Simulation summary

CrO4Sn [Cmmm, #65]
functional: PET-OMat-S (machine-learned potential)
remark: without LO-TO splitting
highest zone-center phonon frequency: 717 cm-1